DFT results

Formula & Symmetry & System & Functional & Transition level above valence band (0/-1) [eV] & Transition level below conduction band (0/-1) [eV] \\
\hline
Ge8Te7Se & R3m & N on Te's site, site 3a at 0 0 0.27 & hybrid DFT (HSE06) & 0.00 & 0.62 \\